r2SCAN run on Ni3Te2 (space group R32) finished: ⟨V_Bader⟩(Ni) = 13.2 Å^3, ⟨V_Bader⟩(Te) = 24.2 Å^3
r2SCAN+U run on strontium manganese titanium oxide (Sr₂MnTiO₆) (space group P4/mmm) finished: hydrostatic pressure coefficient of the energy gap = 24.4 meV/GPa, calculated band-gap deformation potential dE_g/d ln V = -4.58 eV, calculated direct band gap deformation potential ∂Eg,dir/∂ln V = -4.59 eV, volume dependence of the magnetic moment, ∂ln m/∂ln V = 0.46, bulk modulus = 188 GPa